First-principles data

- zinc-blende AlAs, defect pair of interstitial H and an O dopant on an As site (H_{i}–O_{As}), charge 0, Cs symmetry, local vibrational mode: the 4th highest of 10 found about its light atoms: r²SCAN (remark: further local modes may be missing) harmonic wavenumber 537 cm-1, harmonic wavenumber (¹⁸O in place of ¹⁶O at the defect's O) 516 cm-1
- gaseous In(SH)⁺, doublet, cation of: (sulfanyl)indium: ωB97X-D3(BJ) harmonic wavenumber (mode 1 of 3 in ascending order) 254 cm-1, harmonic wavenumber (mode 2 of 3 in ascending order) 609 cm-1, harmonic wavenumber (mode 3 of 3 in ascending order) 2704 cm-1
- gaseous RuH2F⁺, quintet, rearranged, cation of: fluorodihydridoruthenium: ωB97X-D3(BJ) harmonic wavenumber (mode 1 of 6 in ascending order) 51 cm-1, harmonic wavenumber (mode 2 of 6 in ascending order) 95 cm-1, harmonic wavenumber (mode 3 of 6 in ascending order) 675 cm-1, harmonic wavenumber (mode 4 of 6 in ascending order) 748 cm-1, harmonic wavenumber (mode 5 of 6 in ascending order) 958 cm-1, harmonic wavenumber (mode 6 of 6 in ascending order) 4014 cm-1
- hydroxylated monoclinic HfO2(-111) with terminal and bridging OH densities of 2.3 and 2.3 nm⁻² respectively, band of the skeletal bend at Hf bonded to five O (mixed with the Hf-O stretch of O bonded to two Hf; skeletal bend at Hf bonded to seven O; the higher in wavenumber of 2 such; one mode per cell) at the reacting site after the step O-H* + Hf(OMe)4 → O-Hf(OMe)3* + MeOH, 1.3 nm² per periodic cell: rev-vdW-DF2 (remark: such values missed their lab check in r2SCAN+rVV10; the product may have lower forms) harmonic wavenumber 529 cm-1
- β-Si3N4(0001) with 6.0 NH2 and 6.0 NH per nm², band of the scissor of NH2 bonded to Si (one mode per cell) at the reacting site after the step N-H* + SiMe3Cl → N-SiMe2Cl* + CH4, 1.5 nm² cell: rev-vdW-DF2 (remark: such values missed their lab check in r2SCAN+rVV10; the product may have lower forms) harmonic wavenumber 1491 cm-1
- gaseous AsBr2⁻, singlet, anion of: arsenic dibromide: ωB97X-D3(BJ) (remark: a ground state's spin is unsure) harmonic wavenumber (mode 1 of 3 in ascending order) 91 cm-1, harmonic wavenumber (mode 2 of 3 in ascending order) 250 cm-1, harmonic wavenumber (mode 3 of 3 in ascending order) 269 cm-1
- low quartz (SiO2), defect pair of a F dopant on an O site and a B dopant on a Si site (F_{O}–B_{Si}), charge 0, C1 symmetry, local vibrational mode: the highest of 5, mainly a stretch of O-B: HSE06 at r²SCAN's lattice (remark: its lab check passed, but had no case like this) harmonic wavenumber 1377 cm-1
- rutile SnO2 (P42/mnm, no. 136), defect pair of interstitial H and an In dopant on a Sn site (H_{i}–In_{Sn}), charge 0, C1 symmetry, local vibrational mode: the 2nd highest of 3, a bend or wag of H across its bond to O: r²SCAN harmonic wavenumber 1171 cm-1, harmonic wavenumber (D in place of the defect's H) 854 cm-1, harmonic wavenumber (¹⁸O in place of ¹⁶O at an O 0.98 Å from the defect's H) 1168 cm-1
- gaseous NiO2⁻, quartet, anion of: nickel dioxide: ωB97X-D3(BJ) (remark: a ground state's spin is unsure) harmonic wavenumber (mode 1 of 4 in ascending order) 172 cm-1, harmonic wavenumber (mode 2 of 4 in ascending order) 172 cm-1, harmonic wavenumber (mode 3 of 4 in ascending order) 805 cm-1, harmonic wavenumber (mode 4 of 4 in ascending order) 882 cm-1
- ZrSiO4 (I41/amd, no. 141), defect pair of interstitial H and an O monovacancy (H_{i}–V_{O}), charge -1, C1 symmetry, local vibrational mode: the 2nd highest of 2: RPBE at r²SCAN's lattice (remark: may lie within the host's longitudinal optical band) harmonic wavenumber 1096 cm-1
- Si(100)-(2×1), with one OH and one H on each dimer, and every OH on the same side of the row, gain peak (mostly the antisymmetric Si-O stretch of O bonded to two Si) in the infrared difference spectrum (after less before, reacting groups only, field normal to the surface, 20 cm-1 line width) of the step O-H* + SiMe3(NMe2) → O-SiMe3* + HNMe2, 1.2 nm² cell: r²SCAN+rVV10 (remark: the product may have lower forms) harmonic wavenumber 1034 cm-1
- AlN(0001) with OH and H2O coadsorbed in a 3:1 ratio and occupying all top-layer Al sites, band of the O-H stretch of hydrogen-bonded OH2 bonded to Al (the 3rd highest in wavenumber of 6 such; one mode per cell), 1.0 nm² per periodic cell: GGA-PBEsol (remark: the slab has an unscreened polarization field) harmonic wavenumber 2745 cm-1